DFT results

According to RPBE at r2SCAN's lattice, the silicon self-interstitial in 4H-SiC (4H host, defect with charge +2 and trigonal C3v symmetry) has a mean distance from Si to 3 C neighbours (for the defect's Si) of 1.867 Å.